DFT results

crystal & space group & case & theory & result \\
\hline
Al6PAs5 & Cm & Ga substituting for Al (site 3 of 4), 1 in 18 & r²SCAN+D4 & calculated largest eigenvalue gap in the neighborhood of the Fermi level 1.795 eV; calculated energy of the lowest unoccupied state relative to the highest occupied state 1.795 eV \\
ZnCdMgSeS2 & C2 & - & DFT (PBEsol) & m_e* 0.16 m₀ \\
CaGeP2O8 & C2/c & neutral native phosphorus interstitial, calculated in a cell of 48 atoms & HSE06 hybrid DFT & calculated energy of the lowest unoccupied state relative to the highest occupied state 1.933 eV; total spin moment m_s of the cell 1 μB; highest spin moment of any atom 0.255 μB \\
BaRuO4F & C2/m & neutral F vacancy, 28-atom cell & vdW-DF2 & total spin moment m_s of the cell 5.001 μB; highest spin moment of any atom 0.664 μB \\
Hg3STe2 & Cmc21 & (010)-oriented surface, 3.8 Å thin film & HSE06 hybrid DFT & electron affinity χ 3.93 eV \\
BiInS2 & P21/m & (010)-oriented surface, 11.1 Å thin film & DFT (PBEsol) & surface energy γ 0.33 J/m² \\
TaSc4S2 & Cmcm & - & r2SCAN meta-GGA & enthalpy of formation -0.98 eV per atom \\
YbMgSn & P-62m & - & DFT (PBEsol) & enthalpy of formation -0.58 eV per atom \\
Rh2La3C2N3 & I4/mmm & neutral lanthanum vacancy (6-fold site), calculated in a cell of 50 atoms & r²SCAN+SOC & electronic density of states near the Fermi level (within about 0.4 eV) 0.249 states/eV per atom \\
ZnPd2V & P4/mmm & (110)-oriented surface, 5.8 Å thin film & r²SCAN+D3(BJ) & WF 4.57 eV \\
Ta4GaTe4Se4 & F-43m & Ge substituting for Ga, 1 in 4 & HSE06 hybrid DFT & energy of substitution 1.36 eV \\
Ta2W3 & - & (001) film, about 8 Å thick ({100} on the underlying cubic axes) & LDA+SOC & electronic density of states near the Fermi level (within about 0.2 eV) 1.168 states/eV per atom \\
NbInO3 & - & 2D sheet & DFT (PBEsol) & electron affinity χ 3.13 eV \\
MoWTa14 & P4/mmm & neutral tantalum vacancy (site 2 of 5), calculated in a cell of 32 atoms & r2SCAN meta-GGA & avg. 1NN radial relaxation around the defect (+ outward, − inward) -0.130 Å; greatest distance moved by any host atom 0.132 Å \\
chalcopyrite GaCuS2 & - & titanium substituting for gallium, doped with 25% titanium & HSE06 hybrid DFT & lattice parameter along the a axis 5.354 Å; c-axis lattice parameter 10.73 Å \\
AlGa2Ca & Pnma & neutral native gallium interstitial, relative to the pure elements, supercell of 32 atoms & r2SCAN meta-GGA & E_f 0.90 eV \\